First-principles data

[r2SCAN+rVV10] parallel-stacked AlTe bilayer (GaSe structure) along the AbbA BccB → AbbA CaaC sliding path, stacking notation starts at the bottom, capitals mark anions (remark: not checked against measurements): 2D elastic constant C11 of one layer = 66.3 N/m, 2D elastic constant C12 of one layer = 15.8 N/m
[LDA] a bilayer of α-In2Se3-type In2Te3 (fourfold side down) on α-In2Se3-type In2Te3 (fourfold side up) sliding from AcBbA BcCaB to AcBbA CaAbC stacking, sites lettered from the bottom, anions in capitals (remark: not checked against measurements): 2D elastic constant C11 of one layer = 58.1 N/m, 2D elastic constant C12 of one layer = 25.3 N/m